{"formula": "t-Hf0.5Zr0.5O2 (101) slab in vacuum (P42/nmc, 6 cation layers)", "case": "indexed on a 3.6 × 3.6 × 5.2 Å cell, Hf and Zr in alternate planes, 1×2 cell, bare, doped with 2 Y for Hf and 1 O vacancy per 90 Å² cell, dopants in the outermost cation layer at the face with the lower vacuum level before doping", "xc": "one-shot HSE06 on r2SCAN+rVV10 orbitals and geometries", "remark": "the same calculation in r2SCAN+rVV10 missed its lab check; the doped film is only metastable", "segregation energy relative to the middle of the film (negative = favorable) [eV per Y]": -0.770}
{"formula": "free-standing 6-cation-layer (0001) slab of hexagonal P-3m1 La2O3", "case": "1 yttrium in place of lanthanum per 53 Å² cell, outermost cation layer, clean surfaces, 2×2, Miller indices from a 3.9×3.9×6.1 Å cell", "xc": "r2SCAN on r2SCAN+rVV10 geometries", "remark": "the same calculation in r2SCAN+rVV10 missed its lab check", "segregation energy relative to the middle of the film (negative = favorable) [eV per Y]": 0.286}
{"formula": "a free-standing (111) film of 6 cation layers cut from polar orthorhombic (Pca21) HfO2", "case": "polar axis c, with 1 × (OH⁻ added on the positive face and H⁺ added on the negative face), doped with 2 Y for Hf and 1 O vacancy per 45 Å² cell, dopants in the outermost cation layer at the polarization's negative face", "xc": "LDA on r2SCAN+rVV10 geometries", "remark": "the same calculation in r2SCAN+rVV10 missed its lab check; includes a lasting rearrangement of the host", "segregation energy relative to the middle of the film (negative = favorable) [eV per Y]": -0.798}